We ran HSE12 on PdRh3Ni4As2P2 (Pmm2) (remark: doubtful: it includes the strain energy of another functional's geometry) and found that its energy per atom referenced to the I4mm atomic arrangement is 4.218 meV per atom. When CsRbMgI4 (Cmcm) is calculated with r2SCAN, the energy per atom referenced to the I4mm atomic arrangement is 0.450 meV per atom.